Crystal  Space group  Functional  Result
Ti4Ge3N8  R-3m  DFT (r2SCAN)  bulk modulus B0 120 GPa
Al2SrTe4  I422, #97  hybrid DFT (HSE06)  calculated bandgap 2.21 eV